Relaxed structures from a DFT study of C on N's site next to S on N's site in BN (F-43m)

They can include metastable forms, forms that only their symmetry keeps from distorting, and reference structures, such as a clean host or a free molecule. Many lattices were held, and may come from another functional. Learned potentials proposed many of the starting structures, and made any amorphous part.

A supercell with the defect (48 B, 1 C, 46 N and 1 S atoms), relaxed in r2SCAN:
96
Lattice="7.2196 -3.6098 3.6098 7.2196 -1.8049 -5.4147 0 9.0245 -1.8049" pbc="T T T"
N 8.13 4.506 -6.305
N 6.317 6.304 -6.298
B 7.21 -1.796 -5.402
B 7.22 1.797 -5.41
B 9.028 3.613 -5.408
B 7.219 5.417 -5.412
B 5.41 7.224 -5.419
N 8.131 -0.898 -4.498
N 6.318 0.915 -4.501
N 9.921 0.902 -4.508
N 8.127 2.71 -4.508
N 11.685 2.7 -4.475
N 6.32 4.509 -4.509
N 9.932 4.52 -4.513
N 4.512 6.316 -4.51
B 10.818 -3.577 -3.606
B 9.022 -1.788 -3.611
B 7.215 0.006 -3.62
B 10.824 0.003 -3.608
B 5.414 1.785 -3.632
B 9.018 1.806 -3.605
B 12.63 1.81 -3.585
B 7.221 3.609 -3.624
B 10.81 3.615 -3.581
B 5.416 5.418 -3.625
B 9.045 5.426 -3.632
B 3.61 7.218 -3.607
N 8.126 -2.698 -2.713
N 11.72 -2.685 -2.706
N 6.315 -0.89 -2.718
N 9.926 -0.893 -2.707
N 13.54 -0.911 -2.696
N 4.505 0.898 -2.71
N 8.12 0.906 -2.707
N 11.731 0.9 -2.701
N 2.715 2.713 -2.713
N 6.312 2.677 -2.737
N 9.916 2.707 -2.693
N 4.49 4.505 -2.738
N 8.151 4.521 -2.735
N 11.714 4.514 -2.688
N 2.714 6.309 -2.705
N 6.326 6.354 -2.74
B 5.301 3.486 -1.926
B 7.342 5.545 -1.922
B 12.637 -3.598 -1.796
B 7.221 -1.775 -1.831
B 10.83 -1.797 -1.815
B 5.409 0.002 -1.812
B 9.022 0.005 -1.813
B 12.633 -0.005 -1.803
B 3.586 1.783 -1.808
B 7.217 1.789 -1.807
B 10.828 1.804 -1.802
B 1.807 3.609 -1.798
B 9.034 3.609 -1.797
B 3.598 5.421 -1.802
B 1.827 7.218 -1.781
N 9.937 -2.699 -0.912
N 4.51 -0.897 -0.905
N 8.127 -0.891 -0.912
N 11.732 -0.904 -0.908
N 2.697 0.896 -0.902
N 6.316 0.905 -0.906
N 9.929 0.895 -0.909
N 0.918 2.722 -0.901
N 4.482 2.675 -0.908
N 8.148 2.676 -0.892
N 2.712 4.515 -0.899
S 6.305 4.52 -0.893
N 9.925 4.509 -0.897
N 4.471 6.354 -0.91
B 10.826 -3.613 -0.001
B 5.412 -1.78 0.004
B 9.047 -1.784 -0.01
B 3.604 0.004 0.002
B 7.218 0.002 -0.001
B 10.817 -0.004 -0.023
B 1.791 1.805 0.003
B 5.411 1.789 0.003
B 9.043 1.781 0.005
B 3.588 3.609 0.012
B 7.34 3.492 0.132
B 5.277 5.544 0.13
N 8.168 -2.673 0.879
N 2.708 -0.889 0.911
N 6.319 -0.883 0.888
N 4.51 0.906 0.902
N 8.129 0.897 0.908
N 6.324 2.674 0.939
N 8.165 4.487 0.939
B 9.029 -3.614 1.808
B 7.212 -1.793 1.813
B 5.412 -0.002 1.808
B 7.223 1.78 1.834
C 6.319 -2.683 2.732

A supercell with the defect (48 B, 1 C, 46 N and 1 S atoms), relaxed in HSE06:
96
Lattice="7.2196 -3.6098 3.6098 7.2196 -1.8049 -5.4147 0 9.0245 -1.8049" pbc="T T T"
N 8.13 4.506 -6.305
N 6.317 6.303 -6.298
B 7.212 -1.799 -5.4
B 7.22 1.796 -5.41
B 9.028 3.612 -5.408
B 7.219 5.416 -5.411
B 5.41 7.224 -5.419
N 8.131 -0.898 -4.498
N 6.317 0.915 -4.501
N 9.921 0.901 -4.508
N 8.126 2.709 -4.509
N 11.684 2.7 -4.476
N 6.32 4.509 -4.509
N 9.932 4.52 -4.513
N 4.512 6.316 -4.51
B 10.818 -3.577 -3.605
B 9.022 -1.789 -3.611
B 7.215 0.006 -3.62
B 10.825 0.003 -3.608
B 5.413 1.785 -3.631
B 9.019 1.805 -3.606
B 12.63 1.81 -3.586
B 7.221 3.609 -3.624
B 10.81 3.615 -3.582
B 5.416 5.418 -3.624
B 9.045 5.426 -3.631
B 3.61 7.218 -3.607
N 8.126 -2.699 -2.712
N 11.72 -2.685 -2.706
N 6.315 -0.89 -2.718
N 9.926 -0.893 -2.707
N 13.54 -0.911 -2.696
N 4.505 0.898 -2.709
N 8.12 0.905 -2.707
N 11.731 0.9 -2.702
N 2.715 2.714 -2.713
N 6.312 2.677 -2.736
N 9.916 2.707 -2.693
N 4.49 4.506 -2.738
N 8.151 4.521 -2.735
N 2.714 6.309 -2.705
N 6.326 6.354 -2.74
B 5.3 3.485 -1.927
B 7.343 5.546 -1.923
B 12.635 -3.596 -1.793
B 7.221 -1.775 -1.831
B 10.83 -1.797 -1.815
B 5.409 0.002 -1.811
B 9.022 0.005 -1.813
B 12.634 -0.005 -1.804
B 3.586 1.783 -1.808
B 7.217 1.79 -1.807
B 10.828 1.804 -1.802
B 1.807 3.609 -1.798
B 9.033 3.609 -1.797
B 3.598 5.42 -1.802
B 1.828 7.217 -1.781
N 11.714 -4.51 -0.883
N 9.936 -2.699 -0.911
N 4.51 -0.897 -0.905
N 8.126 -0.891 -0.912
N 11.732 -0.903 -0.908
N 2.697 0.896 -0.902
N 6.316 0.905 -0.906
N 9.929 0.895 -0.909
N 0.918 2.722 -0.902
N 4.482 2.676 -0.908
N 8.148 2.676 -0.892
N 2.711 4.515 -0.9
S 6.305 4.52 -0.892
N 9.925 4.509 -0.897
N 4.47 6.353 -0.91
B 10.825 -3.613 0
B 5.412 -1.781 0.004
B 9.048 -1.783 -0.011
B 3.604 0.004 0.002
B 7.218 0.003 -0.002
B 10.817 -0.003 -0.023
B 1.791 1.805 0.003
B 5.411 1.79 0.003
B 9.043 1.782 0.005
B 3.588 3.609 0.011
B 7.341 3.49 0.134
B 5.272 5.544 0.13
N 8.169 -2.673 0.879
N 2.708 -0.889 0.912
N 6.319 -0.883 0.888
N 4.51 0.906 0.903
N 8.129 0.897 0.907
N 6.324 2.675 0.939
N 8.165 4.487 0.939
B 9.029 -3.614 1.808
B 7.215 -1.791 1.81
B 5.413 -0.002 1.808
B 7.224 1.78 1.834
C 6.319 -2.683 2.731

A supercell with the defect (48 B, 1 C, 46 N and 1 S atoms), relaxed in PBEsol:
96
Lattice="7.2196 -3.6098 3.6098 7.2196 -1.8049 -5.4147 0 9.0245 -1.8049" pbc="T T T"
N 8.13 4.506 -6.305
N 6.318 6.304 -6.298
B 7.213 -1.799 -5.4
B 7.22 1.796 -5.411
B 9.028 3.612 -5.408
B 7.219 5.416 -5.411
B 5.41 7.224 -5.419
N 8.131 -0.899 -4.498
N 6.317 0.914 -4.502
N 9.921 0.9 -4.508
N 8.127 2.709 -4.509
N 11.684 2.699 -4.475
N 6.32 4.509 -4.509
N 9.932 4.52 -4.513
N 4.512 6.317 -4.51
B 10.818 -3.577 -3.605
B 9.022 -1.789 -3.61
B 7.215 0.006 -3.621
B 10.825 0.003 -3.608
B 5.413 1.785 -3.631
B 9.019 1.805 -3.606
B 12.63 1.81 -3.586
B 7.221 3.608 -3.623
B 10.81 3.615 -3.581
B 5.416 5.418 -3.624
B 9.045 5.426 -3.631
B 3.61 7.218 -3.607
N 8.126 -2.699 -2.712
N 11.721 -2.686 -2.705
N 6.315 -0.89 -2.718
N 9.927 -0.893 -2.706
N 13.54 -0.912 -2.696
N 4.505 0.899 -2.709
N 8.12 0.905 -2.708
N 11.731 0.9 -2.701
N 2.716 2.714 -2.712
N 6.314 2.677 -2.737
N 9.916 2.706 -2.694
N 4.49 4.507 -2.738
N 8.151 4.52 -2.735
N 2.714 6.309 -2.706
N 6.324 6.354 -2.74
B 5.3 3.485 -1.927
B 7.343 5.546 -1.922
B 12.634 -3.597 -1.794
B 7.221 -1.775 -1.831
B 10.83 -1.797 -1.814
B 5.409 0.002 -1.811
B 9.022 0.005 -1.814
B 12.634 -0.005 -1.804
B 3.586 1.783 -1.808
B 7.217 1.791 -1.807
B 10.828 1.804 -1.802
B 1.808 3.609 -1.798
B 9.032 3.609 -1.797
B 3.599 5.42 -1.803
B 1.828 7.216 -1.78
N 11.714 -4.51 -0.883
N 9.936 -2.699 -0.911
N 4.51 -0.897 -0.905
N 8.126 -0.891 -0.912
N 11.733 -0.903 -0.907
N 2.697 0.896 -0.902
N 6.316 0.906 -0.906
N 9.929 0.895 -0.91
N 0.918 2.722 -0.902
N 4.482 2.675 -0.906
N 8.147 2.676 -0.893
N 2.712 4.515 -0.9
S 6.304 4.522 -0.891
N 9.924 4.51 -0.897
N 4.47 6.354 -0.911
B 10.825 -3.613 0
B 5.412 -1.781 0.004
B 9.048 -1.783 -0.011
B 3.604 0.004 0.002
B 7.218 0.003 -0.002
B 10.817 -0.003 -0.023
B 1.791 1.805 0.003
B 5.411 1.79 0.004
B 9.043 1.782 0.005
B 3.589 3.608 0.011
B 7.341 3.491 0.134
B 5.271 5.545 0.131
N 8.169 -2.672 0.881
N 2.708 -0.889 0.912
N 6.32 -0.883 0.888
N 4.511 0.906 0.903
N 8.129 0.898 0.907
N 6.323 2.674 0.94
N 8.165 4.489 0.94
B 9.027 -3.613 1.809
B 7.216 -1.791 1.81
B 5.413 -0.003 1.808
B 7.224 1.78 1.834
C 6.321 -2.684 2.731

A supercell with the defect (48 B, 1 C, 46 N and 1 S atoms), relaxed in RPBE:
96
Lattice="7.2196 -3.6098 3.6098 7.2196 -1.8049 -5.4147 0 9.0245 -1.8049" pbc="T T T"
N 8.13 4.506 -6.305
N 6.317 6.304 -6.299
B 7.211 -1.798 -5.402
B 7.22 1.796 -5.411
B 9.028 3.612 -5.408
B 7.219 5.416 -5.411
B 5.41 7.224 -5.419
N 8.131 -0.898 -4.498
N 6.317 0.914 -4.502
N 9.921 0.901 -4.508
N 8.127 2.709 -4.509
N 11.685 2.699 -4.475
N 6.32 4.509 -4.509
N 9.932 4.52 -4.513
N 4.512 6.317 -4.51
B 10.818 -3.578 -3.605
B 9.022 -1.789 -3.611
B 7.216 0.006 -3.62
B 10.825 0.003 -3.608
B 5.413 1.785 -3.631
B 9.019 1.805 -3.606
B 12.63 1.81 -3.586
B 7.221 3.608 -3.623
B 10.81 3.615 -3.582
B 5.416 5.418 -3.624
B 9.045 5.426 -3.631
B 3.61 7.218 -3.607
N 8.126 -2.699 -2.712
N 11.721 -2.686 -2.705
N 6.315 -0.89 -2.718
N 9.927 -0.893 -2.706
N 13.54 -0.912 -2.696
N 4.505 0.899 -2.709
N 8.12 0.905 -2.708
N 11.731 0.9 -2.701
N 2.715 2.714 -2.712
N 6.314 2.677 -2.737
N 9.916 2.706 -2.694
N 4.49 4.507 -2.738
N 8.151 4.519 -2.735
N 2.714 6.309 -2.705
N 6.324 6.354 -2.74
B 5.301 3.486 -1.926
B 7.342 5.545 -1.922
B 12.635 -3.598 -1.795
B 7.221 -1.775 -1.831
B 10.83 -1.797 -1.814
B 5.409 0.002 -1.811
B 9.022 0.005 -1.813
B 12.634 -0.005 -1.804
B 3.586 1.783 -1.808
B 7.217 1.79 -1.807
B 10.828 1.804 -1.802
B 1.807 3.609 -1.798
B 9.032 3.609 -1.797
B 3.599 5.42 -1.803
B 1.828 7.217 -1.781
N 11.715 -4.51 -0.884
N 9.936 -2.699 -0.911
N 4.51 -0.897 -0.905
N 8.126 -0.891 -0.911
N 11.733 -0.903 -0.907
N 2.697 0.896 -0.902
N 6.316 0.906 -0.906
N 9.929 0.895 -0.91
N 0.918 2.722 -0.902
N 4.482 2.676 -0.906
N 8.147 2.676 -0.894
N 2.712 4.515 -0.9
S 6.304 4.522 -0.891
N 9.924 4.51 -0.897
N 4.471 6.354 -0.911
B 10.825 -3.613 0
B 5.412 -1.781 0.004
B 9.047 -1.783 -0.011
B 3.604 0.004 0.002
B 7.218 0.003 -0.002
B 10.817 -0.003 -0.023
B 1.791 1.805 0.003
B 5.411 1.79 0.004
B 9.043 1.782 0.005
B 3.589 3.608 0.011
B 7.34 3.492 0.132
B 5.274 5.545 0.131
N 8.168 -2.672 0.881
N 2.708 -0.889 0.912
N 6.319 -0.884 0.888
N 4.51 0.906 0.903
N 8.128 0.897 0.907
N 6.322 2.675 0.939
N 8.165 4.49 0.94
B 9.027 -3.613 1.808
B 7.214 -1.793 1.811
B 5.413 -0.003 1.808
B 7.224 1.78 1.833
C 6.321 -2.683 2.731
